a-InGaZnO4 (low density, 5.53 g/cc), O atom (neighbours In at 2.11 Å (which has 6 O), In at 2.16 Å (6 O), In at 2.17 Å (6 O), In at 2.21 Å (6 O)), no defects, quench #6
functional: LAK ΔSCF on r²SCAN geometries
remark: not checked against measurements; a learned potential made the glass
oxygen 1s core-level binding energy minus its mean value in the film without defects: -0.13 eV

amorphous In-Ga-Zn-O (In:Ga:Zn = 1:2:1), O atom (neighbours Ga at 1.85 Å (which has 4 O), Ga at 1.85 Å (4 O), Ga at 2.04 Å (6 O); 2.68 Å from the defect) at an O vacancy (charge +2; the missing O was bonded to 2 In and 1 Ga; nearest metals In at 2.4 Å, Ga at 2.6 Å, Ga at 2.8 Å, In at 3.0 Å and Ga at 3.2 Å), convolved with a 1 eV broadening function, energies calibrated on the observed peak of ZnO
functional: LAK with a full core hole on r²SCAN geometries
remark: not checked against measurements; a learned potential made the glass
X-ray absorption cross-section σ at O K-edge peak 1 of 3: 1.36 Mb
O K-edge XAS peak cross-section (peak 2 of 3): 0.57 Mb
O K-edge XANES intensity at the top of peak 3 of 3 (as a cross section): 0.56 Mb

elementary step AlClI* → AlCl* + I* at the Al/Co-terminated (110) surface of CoAl
functional: r²SCAN+rVV10//rev-vdW-DF2
remark: the same calculation in rev-vdW-DF2 missed its lab check; a bond is so stretched that an adsorbate may be little more than its pieces; the slab's lower magnetic state isn't used
activation energy from the adsorbed reactant: 0.22 eV

Al(CH3)3F adsorbed on Al/Ir-terminated IrAl(110)
functional: rev-vdW-DF2
q_ads (Bader): 0.03 e
adsorption-induced work function change at a coverage of one adsorbate per 1.02 nm²: -0.49 eV
largest harmonic frequency of the adsorbed species: 3029 cm⁻¹

Cu, substitutional Re
functional: DFT (PBEsol)
remark: this method missed its lab check
defect relaxation volume: 4.4 Å3
strain derivative of the formation energy under tensile biaxial strain in the (111) plane: -59 meV/%
dE_f/dε (uniaxial stress ∥ [100], tensile ε > 0): -8 meV/%

gallium zinc oxide (amorphous, 1 Ga per 1 Zn), O atom (neighbours Ga at 1.83 Å (which has 4 O), Zn at 1.94 Å (4 O), Zn at 2.02 Å (4 O); 3.4 Å from the defect) at an O vacancy (charge 0; the missing O was bonded to 1 Ga and 3 Zn; nearest metals Ga at 1.6 Å, Zn at 1.8 Å, Zn at 2.5 Å, Zn at 2.7 Å and Ga at 3.6 Å)
functional: LAK ΔSCF on r²SCAN geometries
remark: not checked against measurements; a learned potential made the glass
oxygen 1s core-level binding energy minus its mean value in the film without defects: -1.14 eV

the reaction H2O* + Br* → HBr* + OH* on W(110)
functional: RPBE//rev-vdW-DF2
remark: not checked against measurements
surface reaction energy ΔE, each adsorbate in its own cell: 1.26 eV

CH3N(CH3)CH2CN(CH3)CH3* → CH3N(CH2)CH2CN(CH3)CH3* + H* on Co(0001)
functional: optB88-vdW//rev-vdW-DF2
remark: the same calculation in rev-vdW-DF2 missed its lab check
activation energy from the adsorbed reactant: 0.85 eV